According to ωB97X, Pb2HfZrO6 [R-3] (remark: doubtful: it includes the strain energy of another functional's geometry) has an energy of mixing from PbZrO3 and PbHfO3 in the R-3c structure of 0.177 meV/atom.